Calculated properties

monoclinic P2SeVY4 (space group P2/m, No. 10) was studied in DFT (r2SCAN), where its density of electronic states g(E) within roughly 0.2 eV on either side of the Fermi level equals 0.439 states/eV per atom, its spin polarization near EF equals 22.83 % and its maximum spin magnetic moment on a single atom equals 3.334 μB. Within DFT (r2SCAN), tetragonal CuInNi2 (space group P4/mmm, No. 123) is found to have a density of electronic states g(E) within roughly 0.2 eV on either side of the Fermi level of 0.351 states/eV per atom, an average Fermi velocity of 4.383 10⁵ m/s, a direction-averaged ωp of 4.525 eV, a Drude ħω_p (ab-plane component) of 3.896 eV, an unscreened plasma frequency along c of 5.573 eV and a ⟨ρλ⟩ (orientational average) of 15.65 10⁻¹⁶ Ω m². tetragonal O2P2Se (space group I4/mmm, No. 139) was studied in MS2, where its density of electronic states g(E) within roughly 0.2 eV on either side of the Fermi level equals 0.128 states/eV per atom. Within DFT (LDA), GaAl4N2As3 (space group R3m) is found to have a density of electronic states g(E) within roughly 0.2 eV on either side of the Fermi level of 0.059 states/eV per atom.